Simulation summary

[r2SCAN] VAu3Al [P-1]: plasma frequency = 2.97 eV, rms Fermi velocity ⟨v_F²⟩^(1/2) = 3.74 ×10⁵ m/s, ρλ = 23.9 ×10⁻¹⁶ Ω m², lowest free-carrier plasma energy = 2.21 eV, Drude plasma energy (maximum over directions) = 3.90 eV, ρ0λ along the best axis = 15.0 ×10⁻¹⁶ Ω m²
[r2SCAN] CaAg2Au8 [C2/m]: plasma frequency = 5.82 eV, rms Fermi velocity ⟨v_F²⟩^(1/2) = 9.68 ×10⁵ m/s, ρλ = 14.6 ×10⁻¹⁶ Ω m², lowest free-carrier plasma energy = 5.40 eV, Drude plasma energy (maximum over directions) = 6.07 eV, ρ0λ along the best axis = 13.3 ×10⁻¹⁶ Ω m²
[r2SCAN] Ni2Pd3Cu4 [C2/m]: plasma frequency = 3.87 eV, rms Fermi velocity ⟨v_F²⟩^(1/2) = 3.43 ×10⁵ m/s, ρλ = 13.3 ×10⁻¹⁶ Ω m², lowest free-carrier plasma energy = 3.42 eV, Drude plasma energy (maximum over directions) = 4.51 eV, ρ0λ along the best axis = 10.8 ×10⁻¹⁶ Ω m²
[r2SCAN] La2Sc4Ge3O2 [I4/mmm]: plasma frequency = 1.94 eV, rms Fermi velocity ⟨v_F²⟩^(1/2) = 3.14 ×10⁵ m/s, ρλ = 43.2 ×10⁻¹⁶ Ω m², lowest free-carrier plasma energy = 1.28 eV, Drude plasma energy (maximum over directions) = 2.20 eV, ρ0λ along the best axis = 34.8 ×10⁻¹⁶ Ω m²
[r²SCAN+rVV10] La3Sb [Pm-3m]: plasma frequency = 4.86 eV, rms Fermi velocity ⟨v_F²⟩^(1/2) = 5.10 ×10⁵ m/s, ρλ = 11.2 ×10⁻¹⁶ Ω m²
[r2SCAN] Sc4CNS2 [P2/m]: plasma frequency = 3.98 eV, rms Fermi velocity ⟨v_F²⟩^(1/2) = 6.12 ×10⁵ m/s, ρλ = 19.4 ×10⁻¹⁶ Ω m², lowest free-carrier plasma energy = 3.49 eV, Drude plasma energy (maximum over directions) = 4.25 eV, ρ0λ along the best axis = 17.7 ×10⁻¹⁶ Ω m²
[r2SCAN] PdPt [I4_1/amd]: plasma frequency = 6.35 eV, rms Fermi velocity ⟨v_F²⟩^(1/2) = 4.42 ×10⁵ m/s, ρλ = 6.57 ×10⁻¹⁶ Ω m², lowest free-carrier plasma energy = 5.85 eV, Drude plasma energy (maximum over directions) = 6.58 eV, ρ0λ along the best axis = 6.23 ×10⁻¹⁶ Ω m²
[r2SCAN] CaAgZn2 [Cmcm]: plasma frequency = 5.30 eV, rms Fermi velocity ⟨v_F²⟩^(1/2) = 6.47 ×10⁵ m/s, ρλ = 12.6 ×10⁻¹⁶ Ω m², lowest free-carrier plasma energy = 4.34 eV, Drude plasma energy (maximum over directions) = 6.54 eV, ρ0λ along the best axis = 8.98 ×10⁻¹⁶ Ω m²
[r2SCAN] YRhZn3 [P2_1/m]: plasma frequency = 3.49 eV, rms Fermi velocity ⟨v_F²⟩^(1/2) = 4.31 ×10⁵ m/s, ρλ = 18.4 ×10⁻¹⁶ Ω m², lowest free-carrier plasma energy = 3.08 eV, Drude plasma energy (maximum over directions) = 4.00 eV, ρ0λ along the best axis = 14.4 ×10⁻¹⁶ Ω m²
[r2SCAN] La3Mg [C2/m]: plasma frequency = 3.55 eV, rms Fermi velocity ⟨v_F²⟩^(1/2) = 4.14 ×10⁵ m/s, ρλ = 17.0 ×10⁻¹⁶ Ω m², lowest free-carrier plasma energy = 2.88 eV, Drude plasma energy (maximum over directions) = 3.93 eV, ρ0λ along the best axis = 13.2 ×10⁻¹⁶ Ω m²
[r2SCAN] KZnIn6 [P4/mmm]: plasma frequency = 3.86 eV, rms Fermi velocity ⟨v_F²⟩^(1/2) = 8.26 ×10⁵ m/s, ρλ = 29.8 ×10⁻¹⁶ Ω m², lowest free-carrier plasma energy = 2.75 eV, Drude plasma energy (maximum over directions) = 4.31 eV, ρ0λ along the best axis = 24.9 ×10⁻¹⁶ Ω m²
[r2SCAN] Co3Ni4Rh [C2/m]: plasma frequency = 5.84 eV, rms Fermi velocity ⟨v_F²⟩^(1/2) = 3.93 ×10⁵ m/s, ρλ = 7.02 ×10⁻¹⁶ Ω m², lowest free-carrier plasma energy = 4.63 eV, Drude plasma energy (maximum over directions) = 6.87 eV, ρ0λ along the best axis = 4.94 ×10⁻¹⁶ Ω m²